First-principles data

r2SCAN run on amorphous Ga-Zn oxide (Ga:Zn = 2:1), Zn atom (bonded to 4 O at 1.94 to 2.01 Å), defect-free, quenched sample 4 (remark: such values missed their lab check; a learned potential made the glass) finished: zinc-67 quadrupolar coupling C_Q = 8.8 MHz, quadrupolar asymmetry = 0.31
LAK on r2SCAN geometries run on In-Ga-Zn oxide (amorphous, 1:3:2 metal atomic ratio), Zn atom (bonded to 4 O; 2.66 Å from the defect) at interstitial H (charge -1; as a hydroxyl; nearest metals Zn at 2.7 Å, Ga at 2.7 Å, Ga at 2.9 Å, In at 2.9 Å and Ga at 3.2 Å) (remark: such values missed their lab check; a learned potential made the glass; metals trap two of the electrons, and in HSE06 such forms are almost never as stable as charge +1) finished: zinc-67 quadrupolar coupling C_Q = -15.8 MHz
HSE06 on r2SCAN geometries run on amorphous Ga-Zn oxide (Ga:Zn = 1:2), Zn atom (bonded to 4 O; 3.65 Å from the defect) at interstitial H (charge -1; as a hydroxyl; nearest metals Zn at 2.4 Å, Zn at 2.4 Å, Zn at 2.7 Å, Zn at 2.9 Å and Ga at 3.3 Å) (remark: such values missed their lab check; a learned potential made the glass; metals trap two of the electrons, and in HSE06 such forms are almost never as stable as charge +1; includes a lasting rearrangement of the glass) finished: zinc-67 quadrupolar coupling C_Q = -8.8 MHz
HSE06 on r2SCAN geometries run on amorphous In-Zn oxide (In:Zn = 1:1), Zn atom (bonded to 4 O; 3.10 Å from the defect) at interstitial H (charge -1; as H on metal; nearest metals In at 1.8 Å, Zn at 2.6 Å, In at 3.1 Å, Zn at 3.1 Å and Zn at 3.1 Å) (remark: such values missed their lab check; a learned potential made the glass; usually not the lowest form at this charge) finished: zinc-67 quadrupolar coupling C_Q = -30.8 MHz
r2SCAN run on amorphous In-Zn mixed oxide with a molar In-to-Zn ratio of 1:3, Zn atom (bonded to 5 O; 3.32 Å from the defect) at an O vacancy holding one H (charge -1; as H on metal; the missing O was bonded to 1 In and 3 Zn; nearest metals In at 1.7 Å, Zn at 1.9 Å, Zn at 2.0 Å, Zn at 2.2 Å and Zn at 3.1 Å) (remark: such values missed their lab check; a learned potential made the glass; it may ionize in a larger cell; metals trap two of the electrons, and in HSE06 such forms are almost never as stable as charge +1) finished: zinc-67 quadrupolar coupling C_Q = -11.8 MHz, quadrupolar asymmetry = 0.50
LAK on r2SCAN geometries run on amorphous Ga-Zn mixed oxide with a molar Ga-to-Zn ratio of 1:5, Zn atom (bonded to 4 O; 3.91 Å from the defect) at an O vacancy with one H 2.6 Å away (charge -1; as H on metal; the missing O was bonded to 1 Ga and 2 Zn; the metals nearest to the vacant site are Zn at 1.4 Å, Zn at 1.5 Å, Zn at 1.8 Å, Ga at 2.5 Å and Zn at 2.9 Å) (remark: such values missed their lab check; a learned potential made the glass; it may ionize in a larger cell; metals trap two of the electrons, and in HSE06 such forms are almost never as stable as charge +1) finished: zinc-67 quadrupolar coupling C_Q = -15.0 MHz
HSE06 on r2SCAN geometries run on amorphous Ga-Zn mixed oxide with a molar Ga-to-Zn ratio of 1:1, Zn atom (bonded to 4 O at 1.94 to 2.03 Å), melt-quench model no. 5, without defects (remark: such values missed their lab check; a learned potential made the glass; the sign means little, as η is near 1) finished: zinc-67 quadrupolar coupling C_Q = -17.3 MHz
HSE06 on r2SCAN geometries run on In-Ga-Zn oxide (amorphous, 1:2:1 metal atomic ratio), Zn atom (bonded to 5 O at 2.00 to 2.14 Å), melt-quench model no. 6, without defects (remark: such values missed their lab check; a learned potential made the glass) finished: zinc-67 quadrupolar coupling C_Q = 22.6 MHz
r2SCAN run on amorphous In-Ga-Zn oxide (In:Ga:Zn = 2:1:3), Zn atom (bonded to 4 O; 3.69 Å from the defect) at an O vacancy (charge 0; the missing O was bonded to 1 In and 3 Zn; nearest metals In at 1.4 Å, Zn at 1.9 Å, Zn at 2.0 Å, Zn at 2.2 Å and Zn at 3.2 Å) (remark: such values missed their lab check; a learned potential made the glass) finished: zinc-67 quadrupolar coupling C_Q = 25.3 MHz, quadrupolar asymmetry = 0.16
HSE06 on r2SCAN geometries run on In-Ga-Zn oxide (amorphous, 3:2:1 metal atomic ratio), Zn atom (bonded to 4 O; 2.53 Å from the defect) at interstitial H (charge +1; as a hydroxyl; nearest metals Ga at 2.3 Å, Zn at 2.5 Å, Ga at 2.7 Å, In at 2.7 Å and Ga at 3.0 Å) (remark: such values missed their lab check; a learned potential made the glass) finished: zinc-67 quadrupolar coupling C_Q = 25.9 MHz
LAK on r2SCAN geometries run on amorphous In-Zn mixed oxide with a molar In-to-Zn ratio of 5:1, Zn atom (bonded to 4 O; 2.72 Å from the defect) at interstitial H (charge -1; as a hydroxyl; nearest metals Zn at 2.5 Å, Zn at 2.7 Å, In at 2.8 Å, In at 2.8 Å and In at 2.9 Å) (remark: such values missed their lab check; a learned potential made the glass; it may ionize in a larger cell; metals trap two of the electrons, and in HSE06 such forms are almost never as stable as charge +1) finished: zinc-67 quadrupolar coupling C_Q = 25.7 MHz
HSE06 on r2SCAN geometries run on In-Ga-Zn oxide (amorphous, 5:1:6 metal atomic ratio), Zn atom (bonded to 5 O; 2.65 Å from the defect) at an O vacancy holding two H (charge +2; as one H on metal and a hydroxyl; the missing O was bonded to 4 Zn; nearest metals Zn at 1.9 Å, Zn at 1.9 Å, Zn at 2.0 Å, Zn at 2.0 Å and Ga at 3.6 Å) (remark: such values missed their lab check; a learned potential made the glass) finished: zinc-67 quadrupolar coupling C_Q = 15.1 MHz
r2SCAN run on amorphous In-Zn oxide (In:Zn = 1:5), Zn atom (bonded to 4 O at 1.95 to 2.11 Å), defect-free, quenched sample 6 (remark: such values missed their lab check; a learned potential made the glass) finished: zinc-67 quadrupolar coupling C_Q = 35.9 MHz, quadrupolar asymmetry = 0.26
HSE06 on r2SCAN geometries run on In-Ga-Zn oxide (amorphous, 10:1:1 metal atomic ratio), Zn atom (bonded to 4 O at 1.90 to 2.03 Å), melt-quench model no. 7, without defects (remark: such values missed their lab check; a learned potential made the glass) finished: zinc-67 quadrupolar coupling C_Q = 14.2 MHz
r2SCAN run on amorphous In-Zn oxide (In:Zn = 1:2), Zn atom (with a share of the trapped electrons; neighbours O at 1.95, 2.01 and 2.05 Å; nearest metal In at 2.56 Å; 4.64 Å from the defect) at interstitial H (charge -1; as a hydroxyl; nearest metals Zn at 2.5 Å, Zn at 2.7 Å, In at 2.8 Å, Zn at 2.8 Å and In at 3.1 Å) (remark: such values missed their lab check; a learned potential made the glass; it may ionize in a larger cell; metals trap two of the electrons, and in HSE06 such forms are almost never as stable as charge +1; includes a lasting rearrangement of the glass) finished: zinc-67 quadrupolar coupling C_Q = -20.8 MHz, quadrupolar asymmetry = 0.56
HSE06 on r2SCAN geometries run on amorphous In-Zn mixed oxide with a molar In-to-Zn ratio of 2:1, Zn atom (bonded to 4 O at 1.94 to 2.10 Å), melt-quench model no. 3, without defects (remark: such values missed their lab check; a learned potential made the glass) finished: zinc-67 quadrupolar coupling C_Q = 41.9 MHz